Formula & Functional & Remark & Substitutional energy of Zn at the Cu site (μ_Zn and μ_Cu from the pure solids) [eV] \\
\hline
Zn substituting for one Cu atom at a depth of 3.5 Å in Al-terminated θ-CuAl₂(001) & RPBE on rescaled rev-vdW-DF2 geometries & the same calculation in rev-vdW-DF2 missed its lab check on pure metals & 0.65 \\